DFT results

RuPt<sub>2</sub>Al<sub>4</sub> in R-3m, no. 166, silver incorporated on the platinum sublattice, 1 out of 8 / LDA (remark: doubtful: it includes the strain energy of another functional's geometry) / substitution energy 2.09 eV
BaIr<sub>2</sub>Sn<sub>2</sub> in Cmme, no. 67 / HSE06 / density of states within about 0.4 eV of the Fermi level 0.449 states/eV per atom
MnNi<sub>6</sub>Zn in P-6m2, no. 187, neutral zinc antisite on the nickel site (site 1 of 2), 24-atom supercell, referenced to the pure elements / MACE-MPA-0 (machine-learned potential) / defect formation energy -0.22 eV
Pd<sub>9</sub>ZnBi<sub>2</sub> in P4/mmm, no. 123 / PBEsol / elastic constant C33 205.8 GPa / elastic constant C44 69.89 GPa / Poisson's ratio (Hill average) 0.356
BaCuSn in C2/m, (110) surface, 8.3 Å film / optB86b-vdW (remark: doubtful: it includes the strain energy of another functional's geometry) / surface energy 0.91 J/m2
Li2BaCd2Ge2 in R-3m, (10-11) surface, 11.7 Å film / r2SCAN / mean distance to the nearest neighbour 2.779 Å / distance between the film's outermost nuclei 10.95 Å / shortest distance between two atoms 2.612 Å
cristobalite-like GeSe<sub>2</sub> in I-42d, no. 122, rhenium incorporated on the germanium sublattice, 1 out of 10 / PBEsol / lattice constant a 5.636 Å / lattice constant c 9.984 Å / mean distance from the doped site to its 4 nearest neighbours 2.324 Å
InGaZnO<sub>4</sub> in R3m, no. 160, erbium incorporated on the indium sublattice, 1 out of 4 / PBEsol / lattice constant a 3.341 Å / lattice constant c 25.60 Å / mean distance from the doped site to its 6 nearest neighbours 2.257 Å / change in volume per atom 1.021 %